tetragonal In2Cu2PdNiTi2 (P-4m2, no. 115) by DFT-r2SCAN -> cell volume per atom 15.0 A^3/atom
tetragonal Pt5NiFe4 (P4/mmm, no. 123) by DFT-r2SCAN -> cell volume per atom 13.7 A^3/atom